Relaxed structures from a DFT study of the etch step (*Br)(*OH)GaBr2 → the surface without it + GaBr3(g) (GaBr3 leaving; once the site has reacted with 3 HBr) on bare amorphous InGaZnO4

They can include metastable forms, forms that only their symmetry keeps from distorting, and reference structures, such as a clean host or a free molecule. Many lattices were held, and may come from another functional. Learned potentials proposed many of the starting structures, and made any amorphous part.

A slab (3 Br, 12 Ga, 9 H, 12 In, 51 O and 12 Zn atoms), relaxed in r2SCAN+rVV10 with the first 49 atoms held:
99
Lattice="10.829 0 0 0.3179 10.7511 0 0 0 27.5" pbc="T T F"
H 6.159 1.301 6.038
H 9.985 6.903 6
O 6.706 1.677 6.732
H 1.831 8.44 6.737
O 10.09 6.826 6.95
O 8.868 9.608 7.05
H 6.772 5.285 7.134
O 2.513 8.651 7.381
H 3.297 10.146 7.561
Zn 3.717 7.121 7.902
Zn 6.086 3.032 8.03
O 6.423 4.947 7.963
O 2.601 5.678 8.016
In 7.698 0.346 8.124
Zn 0.766 6.134 8.088
Ga 9.493 8.29 8.071
O 3.888 10.652 8.162
O 5.386 7.717 8.442
O 4.489 2.702 9.114
O 0.259 7.92 9.051
O 1.716 3.176 9.243
Zn 1.709 9.127 9.236
Ga 4.83 9.322 9.173
O 7.258 2.042 9.269
In 2.622 1.39 9.402
H 9.552 5.044 9.396
O 10.501 5.272 9.447
O 6.345 10.305 9.376
O 8.415 7.617 9.45
In 3.377 4.463 9.578
In 6.727 6.307 9.645
O 9.246 10.389 9.787
O 0.994 0.127 9.881
O 3.435 8.629 10.243
In 5.629 1.426 10.6
O 8.09 4.944 10.619
O 4.987 5.459 10.582
Ga 10.218 0.599 10.681
O 9.913 2.411 10.734
Zn 8.079 2.971 10.749
In 10.23 7.105 10.838
In 7.68 9.351 10.783
In 0.573 3.853 10.89
O 3.678 0.929 11.12
O 2.184 5.177 11.183
Zn 4.381 7.154 11.381
O 6.287 7.765 11.385
O 6.467 2.804 11.964
Zn 2.419 8.977 11.968
O 0.604 8.452 11.943
O 6.734 10.741 12.045
O 10.424 5.535 12.203
Zn 5.716 4.593 12.29
O 8.817 8.313 12.261
O 1.506 2.454 12.359
Ga 8.681 5.018 12.444
O 9.986 0.32 12.545
Ga 2.924 1.293 12.813
O 3.218 7.328 12.939
Ga 10.232 9.278 13.069
H 5.75 9.473 13.094
In 2.366 5.389 13.237
O 7.147 5.723 13.179
Ga 7.174 7.596 13.239
O 8.966 3.373 13.25
O 2.876 10.251 13.314
In 6.409 1.269 13.636
In 10.687 2.126 13.63
O 4.284 4.616 13.59
O 5.712 8.794 13.806
O 4.353 1.738 13.894
Zn 3.865 8.602 14.288
O 1.179 4.608 14.735
O 8.146 7.948 14.775
O 10.749 9.612 14.848
O 1.447 1.557 14.95
Ga 4.696 3.345 14.867
O 6.537 2.916 14.96
Ga 8.291 3.37 15.033
H 7.353 9.729 14.966
Zn 1.83 10.461 14.985
O 7.567 10.681 15.067
O 9.437 1.954 15.389
Zn 9.08 0.12 15.455
O 8.907 4.938 15.697
O 2.564 8.765 15.755
Ga 10.765 5.053 16.11
Ga 8.502 6.778 16.09
Zn 0.634 8.288 16.163
In 1.976 3.063 16.292
O 3.906 3.491 16.447
O 10.402 6.834 16.427
Br 4.067 0.319 17.313
O 0.492 3.886 17.35
O 7.43 6.981 17.506
Ga 3.145 9.156 17.526
Br 0.849 9.842 18.146
H 7.595 6.342 18.206
Br 3.746 7.256 18.576

A slab (11 Ga, 9 H, 12 In, 51 O and 12 Zn atoms), relaxed in r2SCAN+rVV10 with the first 49 atoms held:
95
Lattice="10.829 0 0 0.3179 10.7511 0 0 0 27.5" pbc="T T F"
H 6.159 1.301 6.038
H 9.985 6.903 6
O 6.706 1.677 6.732
H 1.831 8.44 6.737
O 10.09 6.826 6.95
O 8.868 9.608 7.05
H 6.772 5.285 7.134
O 2.513 8.651 7.381
H 3.297 10.146 7.561
Zn 3.717 7.121 7.902
Zn 6.086 3.032 8.03
O 6.423 4.947 7.963
O 2.601 5.678 8.016
In 7.698 0.346 8.124
Zn 0.766 6.134 8.088
Ga 9.493 8.29 8.071
O 3.888 10.652 8.162
O 5.386 7.717 8.442
O 4.489 2.702 9.114
O 0.259 7.92 9.051
O 1.716 3.176 9.243
Zn 1.709 9.127 9.236
Ga 4.83 9.322 9.173
O 7.258 2.042 9.269
In 2.622 1.39 9.402
H 9.552 5.044 9.396
O 10.501 5.272 9.447
O 6.345 10.305 9.376
O 8.415 7.617 9.45
In 3.377 4.463 9.578
In 6.727 6.307 9.645
O 9.246 10.389 9.787
O 0.994 0.127 9.881
O 3.435 8.629 10.243
In 5.629 1.426 10.6
O 8.09 4.944 10.619
O 4.987 5.459 10.582
Ga 10.218 0.599 10.681
O 9.913 2.411 10.734
Zn 8.079 2.971 10.749
In 10.23 7.105 10.838
In 7.68 9.351 10.783
In 0.573 3.853 10.89
O 3.678 0.929 11.12
O 2.184 5.177 11.183
Zn 4.381 7.154 11.381
O 6.287 7.765 11.385
O 6.467 2.804 11.964
Zn 2.419 8.977 11.968
O 0.596 8.456 11.939
O 6.739 10.745 12.038
O 10.424 5.539 12.205
Zn 5.707 4.588 12.306
O 8.807 8.312 12.286
O 1.501 2.485 12.406
Ga 8.679 5.024 12.445
O 9.965 0.323 12.539
Ga 2.915 1.29 12.801
O 3.21 7.32 12.924
Ga 10.235 9.284 13.075
H 5.673 9.461 13.071
In 2.369 5.389 13.23
O 7.139 5.725 13.175
Ga 7.137 7.6 13.235
O 8.975 3.386 13.261
O 2.823 10.282 13.292
In 6.402 1.266 13.632
In 10.666 2.088 13.641
O 4.277 4.602 13.62
O 5.649 8.785 13.783
O 4.342 1.716 13.896
Zn 3.817 8.583 14.325
O 1.208 4.688 14.786
O 8.019 7.967 14.818
O 6.528 2.925 14.946
Ga 4.682 3.313 14.882
O 10.708 9.591 14.866
O 1.39 1.543 15.021
Ga 8.28 3.391 15.036
H 7.317 9.716 14.958
Zn 1.874 10.458 15.052
O 7.504 10.674 15.086
Zn 9.033 0.097 15.409
O 9.389 1.941 15.384
O 8.889 4.981 15.681
O 2.536 8.791 15.714
Zn 0.868 8.049 15.837
Ga 10.727 5.077 16.125
Ga 8.515 6.828 16.109
In 1.939 3.116 16.275
O 10.43 6.889 16.381
O 3.895 3.341 16.474
O 0.456 3.908 17.356
O 7.711 6.923 17.704
H 6.941 7.498 17.689

A slab (11 Ga, 9 H, 12 In, 51 O and 12 Zn atoms), relaxed in r2SCAN+rVV10 with the first 49 atoms held:
95
Lattice="10.829 0 0 0.3179 10.7511 0 0 0 27.5" pbc="T T F"
H 6.159 1.301 6.038
H 9.985 6.903 6
O 6.706 1.677 6.732
H 1.831 8.44 6.737
O 10.09 6.826 6.95
O 8.868 9.608 7.05
H 6.772 5.285 7.134
O 2.513 8.651 7.381
H 3.297 10.146 7.561
Zn 3.717 7.121 7.902
Zn 6.086 3.032 8.03
O 6.423 4.947 7.963
O 2.601 5.678 8.016
In 7.698 0.346 8.124
Zn 0.766 6.134 8.088
Ga 9.493 8.29 8.071
O 3.888 10.652 8.162
O 5.386 7.717 8.442
O 4.489 2.702 9.114
O 0.259 7.92 9.051
O 1.716 3.176 9.243
Zn 1.709 9.127 9.236
Ga 4.83 9.322 9.173
O 7.258 2.042 9.269
In 2.622 1.39 9.402
H 9.552 5.044 9.396
O 10.501 5.272 9.447
O 6.345 10.305 9.376
O 8.415 7.617 9.45
In 3.377 4.463 9.578
In 6.727 6.307 9.645
O 9.246 10.389 9.787
O 0.994 0.127 9.881
O 3.435 8.629 10.243
In 5.629 1.426 10.6
O 8.09 4.944 10.619
O 4.987 5.459 10.582
Ga 10.218 0.599 10.681
O 9.913 2.411 10.734
Zn 8.079 2.971 10.749
In 10.23 7.105 10.838
In 7.68 9.351 10.783
In 0.573 3.853 10.89
O 3.678 0.929 11.12
O 2.184 5.177 11.183
Zn 4.381 7.154 11.381
O 6.287 7.765 11.385
O 6.467 2.804 11.964
Zn 2.419 8.977 11.968
O 0.597 8.454 11.94
O 6.739 10.745 12.04
O 10.425 5.537 12.205
Zn 5.706 4.589 12.306
O 8.807 8.311 12.282
O 1.499 2.485 12.409
Ga 8.679 5.022 12.446
O 9.965 0.319 12.539
Ga 2.915 1.29 12.802
O 3.211 7.32 12.923
Ga 10.235 9.28 13.075
H 5.675 9.458 13.082
In 2.367 5.39 13.231
O 7.139 5.723 13.174
Ga 7.14 7.599 13.235
O 8.977 3.384 13.261
O 2.825 10.281 13.292
In 6.401 1.274 13.63
In 10.663 2.08 13.642
O 4.275 4.601 13.618
O 5.651 8.78 13.792
O 4.34 1.719 13.898
Zn 3.816 8.577 14.329
O 1.214 4.7 14.797
O 8.037 7.962 14.811
O 6.528 2.93 14.948
Ga 4.681 3.316 14.884
O 10.706 9.588 14.866
O 1.389 1.543 15.023
Ga 8.283 3.385 15.036
H 7.29 9.724 14.953
Zn 1.872 10.456 15.051
O 7.492 10.677 15.087
Zn 9.022 0.083 15.408
O 9.383 1.928 15.38
O 8.895 4.975 15.679
O 2.527 8.786 15.713
Zn 0.856 8.048 15.849
Ga 10.729 5.08 16.137
Ga 8.505 6.816 16.108
In 1.942 3.116 16.275
O 10.418 6.889 16.405
O 3.897 3.351 16.477
O 0.457 3.901 17.36
H 6.902 7.499 17.649
O 7.642 6.886 17.674

A slab (11 Ga, 9 H, 12 In, 51 O and 12 Zn atoms), relaxed in r2SCAN+rVV10 with the first 49 atoms held:
95
Lattice="10.829 0 0 0.3179 10.7511 0 0 0 27.5" pbc="T T F"
H 6.159 1.301 6.038
H 9.985 6.903 6
O 6.706 1.677 6.732
H 1.832 8.44 6.737
O 10.09 6.826 6.95
O 8.868 9.608 7.05
H 6.772 5.285 7.134
O 2.513 8.651 7.381
H 3.297 10.146 7.561
Zn 3.717 7.121 7.902
Zn 6.086 3.032 8.03
O 6.423 4.947 7.963
O 2.601 5.678 8.016
In 7.698 0.346 8.124
Zn 0.766 6.134 8.088
Ga 9.493 8.29 8.071
O 3.888 10.652 8.162
O 5.386 7.717 8.442
O 4.489 2.702 9.114
O 0.259 7.92 9.051
O 1.716 3.176 9.243
Zn 1.709 9.127 9.236
Ga 4.83 9.322 9.173
O 7.258 2.042 9.269
In 2.622 1.39 9.402
H 9.552 5.044 9.396
O 10.501 5.272 9.447
O 8.415 7.617 9.45
O 6.345 10.305 9.376
In 3.377 4.463 9.578
In 6.727 6.307 9.645
O 9.246 10.39 9.787
O 0.994 0.127 9.881
O 3.435 8.628 10.243
In 5.629 1.426 10.6
O 8.09 4.944 10.619
O 4.987 5.459 10.582
Ga 10.218 0.599 10.681
O 9.913 2.411 10.734
Zn 8.079 2.971 10.749
In 10.23 7.105 10.838
In 7.68 9.351 10.783
In 0.573 3.853 10.89
O 3.678 0.929 11.12
O 2.184 5.177 11.183
Zn 4.381 7.154 11.381
O 6.286 7.765 11.385
O 6.467 2.804 11.964
Zn 2.419 8.978 11.968
O 0.603 8.442 11.95
O 6.739 10.745 12.043
O 10.426 5.536 12.205
Zn 5.706 4.59 12.308
O 8.813 8.307 12.264
O 1.49 2.476 12.41
Ga 8.681 5.021 12.444
O 9.962 0.307 12.535
Ga 2.911 1.289 12.8
O 3.219 7.326 12.926
Ga 10.234 9.269 13.077
H 5.694 9.455 13.091
In 2.365 5.4 13.23
O 7.142 5.722 13.176
Ga 7.153 7.597 13.233
O 8.982 3.388 13.266
O 2.83 10.28 13.294
In 6.392 1.282 13.629
In 10.654 2.062 13.644
O 4.271 4.606 13.617
O 5.672 8.779 13.804
O 4.332 1.726 13.898
Zn 3.832 8.578 14.337
O 1.215 4.706 14.801
O 8.103 7.954 14.778
O 6.521 2.942 14.943
Ga 4.674 3.323 14.884
O 10.703 9.586 14.867
O 1.378 1.538 15.029
Ga 8.281 3.377 15.035
H 7.2 9.753 14.975
Zn 1.869 10.451 15.049
O 7.452 10.69 15.104
Zn 8.987 0.047 15.402
O 9.356 1.897 15.366
O 8.886 4.957 15.717
O 2.525 8.78 15.705
Zn 0.857 8.038 15.842
Ga 10.731 5.077 16.134
Ga 8.506 6.819 16.095
In 1.937 3.111 16.276
O 10.422 6.883 16.422
O 3.892 3.348 16.479
O 0.451 3.898 17.363
O 7.525 7.037 17.574
H 7.745 6.412 18.271

A slab (11 Ga, 9 H, 12 In, 51 O and 12 Zn atoms), relaxed in r2SCAN+rVV10 with the first 49 atoms held:
95
Lattice="10.829 0 0 0.3179 10.7511 0 0 0 27.5" pbc="T T F"
H 6.159 1.301 6.038
H 9.985 6.903 6
O 6.706 1.677 6.732
H 1.831 8.44 6.737
O 10.09 6.826 6.95
O 8.868 9.608 7.05
H 6.772 5.285 7.134
O 2.513 8.651 7.381
H 3.297 10.146 7.561
Zn 3.717 7.121 7.902
Zn 6.086 3.032 8.03
O 6.423 4.947 7.963
O 2.601 5.678 8.016
In 7.698 0.346 8.124
Zn 0.766 6.134 8.088
Ga 9.493 8.29 8.071
O 3.888 10.652 8.162
O 5.386 7.717 8.442
O 4.489 2.702 9.114
O 0.259 7.92 9.051
O 1.716 3.176 9.243
Zn 1.709 9.127 9.236
Ga 4.83 9.322 9.173
O 7.258 2.042 9.269
In 2.622 1.39 9.402
H 9.552 5.044 9.396
O 10.501 5.272 9.447
O 6.345 10.305 9.376
O 8.415 7.617 9.45
In 3.377 4.463 9.578
In 6.727 6.307 9.645
O 9.246 10.389 9.787
O 0.994 0.127 9.881
O 3.435 8.629 10.243
In 5.629 1.426 10.6
O 8.09 4.944 10.619
O 4.987 5.459 10.582
Ga 10.218 0.599 10.681
O 9.913 2.411 10.734
Zn 8.079 2.971 10.749
In 10.23 7.105 10.838
In 7.68 9.351 10.783
In 0.573 3.853 10.89
O 3.678 0.929 11.12
O 2.184 5.177 11.183
Zn 4.381 7.154 11.381
O 6.287 7.765 11.385
O 6.467 2.804 11.964
Zn 2.419 8.977 11.968
O 0.601 8.447 11.947
O 6.738 10.745 12.04
O 10.425 5.537 12.206
Zn 5.706 4.59 12.307
O 8.812 8.31 12.269
O 1.498 2.48 12.407
Ga 8.68 5.022 12.444
O 9.966 0.314 12.539
Ga 2.915 1.288 12.801
O 3.217 7.321 12.927
Ga 10.234 9.274 13.078
H 5.689 9.454 13.088
In 2.368 5.393 13.23
O 7.141 5.722 13.177
Ga 7.152 7.598 13.233
O 8.978 3.387 13.264
O 2.834 10.278 13.292
In 6.399 1.275 13.629
In 10.664 2.078 13.641
O 4.274 4.6 13.617
O 5.67 8.777 13.799
O 4.339 1.72 13.899
Zn 3.836 8.57 14.337
O 1.204 4.682 14.784
O 8.088 7.959 14.785
Ga 4.677 3.317 14.884
O 10.714 9.586 14.866
O 1.386 1.535 15.024
O 6.525 2.932 14.95
Ga 8.281 3.382 15.035
H 7.269 9.735 14.964
Zn 1.876 10.448 15.044
O 7.494 10.683 15.082
Zn 9.024 0.075 15.404
O 9.381 1.924 15.378
O 8.884 4.966 15.71
O 2.536 8.781 15.709
Zn 0.871 8.038 15.842
Ga 10.731 5.074 16.122
Ga 8.514 6.829 16.099
In 1.934 3.105 16.277
O 10.433 6.882 16.407
O 3.888 3.354 16.476
O 0.454 3.906 17.36
O 7.563 7.053 17.596
H 7.821 6.45 18.3

A slab (3 Br, 12 Ga, 9 H, 12 In, 51 O and 12 Zn atoms), relaxed in r2SCAN+rVV10 with the first 49 atoms held:
99
Lattice="10.829 0 0 0.3179 10.7511 0 0 0 27.5" pbc="T T F"
H 6.159 1.301 6.038
H 9.985 6.903 6
O 6.706 1.677 6.732
H 1.831 8.44 6.737
O 10.09 6.826 6.95
O 8.868 9.608 7.05
H 6.772 5.285 7.134
O 2.513 8.651 7.381
H 3.297 10.146 7.561
Zn 3.717 7.121 7.902
Zn 6.086 3.032 8.03
O 6.423 4.947 7.963
O 2.601 5.678 8.016
In 7.698 0.346 8.124
Zn 0.766 6.134 8.088
Ga 9.493 8.29 8.071
O 3.888 10.652 8.162
O 5.386 7.717 8.442
O 4.489 2.702 9.114
O 0.259 7.92 9.051
O 1.716 3.176 9.243
Zn 1.709 9.127 9.236
Ga 4.83 9.322 9.173
O 7.258 2.042 9.269
In 2.622 1.39 9.402
H 9.552 5.044 9.396
O 10.501 5.272 9.447
O 6.345 10.305 9.376
O 8.415 7.617 9.45
In 3.377 4.463 9.578
In 6.727 6.307 9.645
O 9.246 10.389 9.787
O 0.994 0.127 9.881
O 3.435 8.629 10.243
In 5.629 1.426 10.6
O 8.09 4.944 10.619
O 4.987 5.459 10.582
Ga 10.218 0.599 10.681
O 9.913 2.411 10.734
Zn 8.079 2.971 10.749
In 10.23 7.105 10.838
In 7.68 9.351 10.783
In 0.573 3.853 10.89
O 3.678 0.929 11.12
O 2.184 5.177 11.183
Zn 4.381 7.154 11.381
O 6.287 7.765 11.385
O 6.467 2.804 11.964
Zn 2.419 8.977 11.968
O 0.581 8.464 11.916
O 6.428 0.004 12.013
O 10.421 5.547 12.215
Zn 5.698 4.583 12.32
O 8.786 8.32 12.324
Ga 8.673 5.026 12.436
O 9.946 0.344 12.541
O 1.501 2.576 12.468
Ga 2.887 1.314 12.768
O 3.197 7.291 12.934
Ga 10.243 9.304 13.061
H 5.502 9.406 13.062
In 2.333 5.346 13.229
O 7.143 5.732 13.185
Ga 7.107 7.619 13.232
O 2.625 10.38 13.193
O 8.993 3.413 13.292
In 6.373 1.253 13.616
O 4.225 4.512 13.586
In 10.674 2.072 13.675
O 5.617 8.767 13.788
O 4.313 1.666 13.896
Zn 3.933 8.157 14.565
O 1.195 4.664 14.828
O 6.499 2.926 14.93
Ga 4.638 3.258 14.885
O 7.912 7.949 14.88
O 10.658 9.55 14.864
Ga 8.251 3.367 15.031
H 7.244 9.763 14.989
Zn 1.995 10.43 15.028
O 7.523 10.7 15.045
O 1.327 1.497 15.11
Zn 9.043 0.095 15.409
O 9.373 1.944 15.409
O 2.504 8.743 15.694
O 8.86 4.918 15.813
Zn 0.814 8.062 15.814
Ga 8.548 6.764 16.003
Br 4.894 6.327 16.057
Ga 10.746 5.044 16.17
In 1.921 3.057 16.335
O 10.4 6.864 16.409
O 3.886 3.209 16.496
O 0.486 3.927 17.439
Br 5.559 9.778 17.571
O 7.671 7.032 17.668
Ga 5.821 7.539 17.894
H 7.957 6.462 18.395
Br 5.275 6.575 19.885

A slab (3 Br, 12 Ga, 9 H, 12 In, 51 O and 12 Zn atoms), relaxed in r2SCAN+rVV10 with the first 49 atoms held:
99
Lattice="10.829 0 0 0.3179 10.7511 0 0 0 27.5" pbc="T T F"
H 6.159 1.301 6.038
H 9.985 6.903 6
O 6.706 1.677 6.732
H 1.831 8.44 6.737
O 10.09 6.826 6.95
O 8.868 9.608 7.05
H 6.772 5.285 7.134
O 2.513 8.651 7.381
H 3.297 10.146 7.561
Zn 3.717 7.121 7.902
Zn 6.086 3.032 8.03
O 6.423 4.947 7.963
O 2.601 5.678 8.016
In 7.698 0.346 8.124
Zn 0.766 6.134 8.088
Ga 9.493 8.29 8.071
O 3.888 10.652 8.162
O 5.386 7.717 8.442
O 4.489 2.702 9.114
O 0.259 7.92 9.051
O 1.716 3.176 9.243
Zn 1.709 9.127 9.236
Ga 4.83 9.322 9.173
O 7.258 2.042 9.269
In 2.622 1.39 9.402
H 9.552 5.044 9.396
O 10.501 5.272 9.447
O 6.345 10.305 9.376
O 8.415 7.617 9.45
In 3.377 4.463 9.578
In 6.727 6.307 9.645
O 9.246 10.389 9.787
O 0.994 0.127 9.881
O 3.435 8.629 10.243
In 5.629 1.426 10.6
O 8.09 4.944 10.619
O 4.987 5.459 10.582
Ga 10.218 0.599 10.681
O 9.913 2.411 10.734
Zn 8.079 2.971 10.749
In 10.23 7.105 10.838
In 7.68 9.351 10.783
In 0.573 3.853 10.89
O 3.678 0.929 11.12
O 2.184 5.177 11.183
Zn 4.381 7.154 11.381
O 6.287 7.765 11.385
O 6.467 2.804 11.964
Zn 2.419 8.977 11.968
O 0.589 8.456 11.935
O 6.428 0.004 12.024
O 10.42 5.54 12.207
Zn 5.701 4.583 12.31
O 8.801 8.329 12.314
O 1.508 2.56 12.44
Ga 8.671 5.029 12.444
O 9.982 0.338 12.552
Ga 2.894 1.316 12.771
O 3.17 7.277 12.917
H 5.539 9.392 13.048
Ga 10.249 9.298 13.076
In 2.325 5.316 13.23
O 7.133 5.73 13.175
Ga 7.147 7.61 13.248
O 2.706 10.35 13.211
O 8.965 3.399 13.271
In 6.361 1.239 13.639
O 4.263 4.602 13.622
In 10.669 2.128 13.668
O 5.642 8.76 13.784
O 4.308 1.716 13.892
Zn 3.959 8.1 14.462
O 1.145 4.611 14.77
Ga 4.649 3.302 14.884
O 7.974 7.943 14.865
O 10.714 9.613 14.885
Zn 1.879 10.487 14.937
O 6.492 2.902 14.95
Ga 8.24 3.378 15.031
H 7.288 9.704 14.996
O 1.345 1.561 15.075
O 7.497 10.662 15.082
Zn 9.015 0.112 15.41
O 9.365 1.949 15.392
O 8.826 4.941 15.746
O 2.507 8.816 15.675
Ga 10.693 5.056 16.111
Ga 8.46 6.801 16.146
Zn 0.702 8.214 16.07
In 1.924 3.107 16.33
O 10.372 6.852 16.342
O 3.88 3.38 16.482
Br 4.66 6.842 16.573
Ga 3.461 8.752 17.314
O 0.448 3.944 17.389
Br 4.583 10.71 17.559
O 7.686 7.019 17.75
H 8.1 6.463 18.419
Br 1.598 8.38 18.674

A slab (3 Br, 12 Ga, 9 H, 12 In, 51 O and 12 Zn atoms), relaxed in r2SCAN+rVV10 with the first 49 atoms held:
99
Lattice="10.829 0 0 0.3179 10.7511 0 0 0 27.5" pbc="T T F"
H 6.159 1.301 6.038
H 9.985 6.903 6
O 6.706 1.677 6.732
H 1.831 8.44 6.737
O 10.09 6.826 6.95
O 8.868 9.608 7.05
H 6.772 5.285 7.134
O 2.513 8.651 7.381
H 3.297 10.146 7.561
Zn 3.717 7.121 7.902
Zn 6.086 3.032 8.03
O 6.423 4.947 7.963
O 2.601 5.678 8.016
In 7.698 0.346 8.124
Zn 0.766 6.134 8.088
Ga 9.493 8.29 8.071
O 3.888 10.652 8.162
O 5.386 7.717 8.442
O 4.489 2.702 9.114
O 0.259 7.92 9.051
O 1.716 3.176 9.243
Zn 1.709 9.127 9.236
Ga 4.83 9.322 9.173
O 7.258 2.042 9.269
In 2.622 1.39 9.402
H 9.552 5.044 9.396
O 10.501 5.272 9.447
O 6.345 10.305 9.376
O 8.415 7.617 9.45
In 3.377 4.463 9.578
In 6.727 6.307 9.645
O 9.246 10.389 9.787
O 0.994 0.127 9.881
O 3.435 8.629 10.243
In 5.629 1.426 10.6
O 8.09 4.944 10.619
O 4.987 5.459 10.582
Ga 10.218 0.599 10.681
O 9.913 2.411 10.734
Zn 8.079 2.971 10.749
In 10.23 7.105 10.838
In 7.68 9.351 10.783
In 0.573 3.853 10.89
O 3.678 0.929 11.12
O 2.184 5.177 11.183
Zn 4.381 7.154 11.381
O 6.287 7.765 11.385
O 6.467 2.804 11.964
Zn 2.419 8.977 11.968
O 0.588 8.49 11.916
O 6.438 0.008 12.035
O 1.511 2.352 12.248
O 10.415 5.534 12.185
Zn 5.706 4.59 12.31
O 8.798 8.323 12.327
Ga 8.668 5.033 12.426
O 10.002 0.357 12.572
Ga 2.931 1.273 12.822
O 3.212 7.315 12.962
H 5.699 9.531 13.032
Ga 10.241 9.315 13.074
In 2.356 5.377 13.231
O 7.141 5.737 13.175
Ga 7.095 7.616 13.223
O 8.965 3.43 13.301
O 2.881 10.228 13.311
In 6.446 1.303 13.625
In 10.774 2.273 13.649
O 4.278 4.611 13.621
O 5.662 8.852 13.742
O 4.378 1.717 13.899
Zn 3.847 8.631 14.306
O 1.124 4.188 14.423
O 1.492 1.487 14.906
Ga 4.69 3.323 14.886
O 7.847 7.94 14.879
O 10.686 9.585 14.905
Zn 1.692 10.398 14.882
O 6.561 2.964 14.965
H 7.413 9.776 14.97
O 7.623 10.734 15.045
Ga 8.307 3.463 15.081
O 10.885 6.713 15.198
Zn 9.135 0.24 15.419
O 9.51 2.076 15.452
Ga 9.034 6.923 15.682
O 8.982 5.024 15.824
Ga 10.932 4.955 15.793
O 2.549 8.877 15.807
Zn 0.67 8.147 16.303
In 1.998 2.828 16.401
O 3.907 3.395 16.473
O 0.686 4.103 17.249
O 9.624 7.99 17.158
Br 5.496 9.058 17.427
Ga 3.239 9.235 17.506
H 9.568 7.652 18.058
Br 1.976 0.557 18.224
Br 1.912 7.6 18.584

A slab (3 Br, 12 Ga, 9 H, 12 In, 51 O and 12 Zn atoms), relaxed in r2SCAN+rVV10 with the first 49 atoms held:
99
Lattice="10.829 0 0 0.3179 10.7511 0 0 0 27.5" pbc="T T F"
H 6.159 1.301 6.038
H 9.985 6.903 6
O 6.706 1.677 6.732
H 1.831 8.44 6.737
O 10.09 6.826 6.95
O 8.868 9.608 7.05
H 6.772 5.285 7.134
O 2.513 8.651 7.381
H 3.297 10.146 7.561
Zn 3.717 7.121 7.902
Zn 6.086 3.032 8.03
O 6.423 4.947 7.963
O 2.601 5.678 8.016
In 7.698 0.346 8.124
Zn 0.766 6.134 8.088
Ga 9.493 8.29 8.071
O 3.888 10.652 8.162
O 5.386 7.717 8.442
O 4.489 2.702 9.114
O 0.259 7.92 9.051
O 1.716 3.176 9.243
Zn 1.709 9.127 9.236
Ga 4.83 9.322 9.173
O 7.258 2.042 9.269
In 2.622 1.39 9.402
H 9.552 5.044 9.396
O 10.501 5.272 9.447
O 6.345 10.305 9.376
O 8.415 7.617 9.45
In 3.377 4.463 9.578
In 6.727 6.307 9.645
O 9.246 10.389 9.787
O 0.994 0.127 9.881
O 3.435 8.629 10.243
In 5.629 1.426 10.6
O 8.09 4.944 10.619
O 4.987 5.459 10.582
Ga 10.218 0.599 10.681
O 9.913 2.411 10.734
Zn 8.079 2.971 10.749
In 10.23 7.105 10.838
In 7.68 9.351 10.783
In 0.573 3.853 10.89
O 3.678 0.929 11.12
O 2.184 5.177 11.183
Zn 4.381 7.154 11.381
O 6.287 7.765 11.385
O 6.467 2.804 11.964
Zn 2.419 8.977 11.968
O 0.596 8.467 11.94
O 6.733 10.748 12.035
O 10.417 5.54 12.196
O 1.523 2.423 12.312
Zn 5.723 4.595 12.278
O 8.806 8.331 12.31
Ga 8.672 5.034 12.439
O 10.018 0.351 12.569
Ga 2.93 1.289 12.808
O 3.205 7.31 12.958
H 5.721 9.503 13.024
Ga 10.243 9.311 13.076
In 2.355 5.352 13.234
O 7.14 5.735 13.179
Ga 7.139 7.612 13.247
O 8.95 3.401 13.263
O 2.882 10.247 13.299
In 6.396 1.261 13.638
O 4.277 4.6 13.552
In 10.752 2.274 13.667
O 5.687 8.84 13.75
O 4.34 1.72 13.926
Zn 3.876 8.602 14.287
O 1.065 4.341 14.53
Ga 4.681 3.356 14.856
O 7.953 7.96 14.862
O 10.738 9.615 14.896
Zn 1.777 10.458 14.907
O 1.453 1.541 14.961
O 6.518 2.908 14.965
Ga 8.263 3.388 15.037
H 7.4 9.719 14.986
O 7.583 10.687 15.057
Zn 9.094 0.195 15.395
O 9.466 2.019 15.412
O 8.882 4.922 15.778
O 10.582 6.787 15.807
O 2.632 8.893 15.782
Ga 10.794 4.969 15.942
Ga 8.661 6.813 16.027
Zn 0.748 8.264 16.177
In 1.998 2.949 16.377
O 3.859 3.66 16.392
O 0.574 4 17.318
Ga 3.307 9.238 17.512
O 8.244 7.187 17.736
Br 3.413 0.769 17.808
Br 5.113 7.921 17.816
H 8.544 6.502 18.342
Br 1.159 8.813 18.547
